When Cu substituting for Ni (site 2 of 2) in ThNi (Pnma) (1 in 16) is calculated with r2SCAN, the substitutional energy is 0.55 eV. When In replacing Si (InSi) (site 4 of 5) in ordered Ge0.5Si2.5N4 (Pm, #6) (1 in 10) is calculated with LDA (remark: doubtful: it includes the strain energy of another functional's geometry), the substitutional energy is 6.50 eV. When Y replacing Ca (YCa) in infinite-layer CuCaO2 (1 in 8) is calculated with PBE, the substitutional energy is -2.22 eV. We ran PET-OMat-S (machine-learned potential) on Bi replacing Zn (BiZn) (site 2 of 4) in Zn4MgSSe4 (R3m, #160) (1 in 12) and found that its substitutional energy is 2.10 eV. We ran PBE+D3(BJ) on In replacing Hg (InHg) in ZnHgSeTe (R3m, #160) (1 in 7) (remark: doubtful: it includes the strain energy of another functional's geometry) and found that its substitutional energy is 0.00 eV. When Si replacing Ge (SiGe) in SnMg2GeO6 (R3, #146) (1 in 4) is calculated with PBE (remark: doubtful: it includes the strain energy of another functional's geometry), the substitutional energy is -2.82 eV. When In replacing Al (InAl) (11-fold site) in Al2Ta3Sc3N2 (Amm2, #38) (1 in 6) is calculated with PBEsol, the substitutional energy is 0.08 eV. We ran PET-OMAD-S (machine-learned potential) on Ti substituting for Zr in HfZrCN (R3m) (1 in 7) and found that its substitutional energy is 0.41 eV. When Se replacing P (SeP) in AlB3P2Sb2 (Cmm2, #35) (1 in 8) is calculated with PBEsol, the substitutional energy is 0.89 eV. When I replacing Se (ISe) in ferroselite (FeSe2) (1 in 16) is calculated with MACE-MPA-0 (machine-learned potential), the substitutional energy is 1.49 eV. We ran vdW-DF-C09 on In replacing Sn (InSn) in SnZrSe4 (P2/m, #10) (1 in 4) (remark: doubtful: it includes the strain energy of another functional's geometry) and found that its substitutional energy is 0.15 eV. When Hf replacing Y (HfY) in C15 Ir2Y (Fd-3m, #227) (1 in 8) is calculated with vdW-DF (remark: doubtful: it includes the strain energy of another functional's geometry), the substitutional energy is 0.80 eV.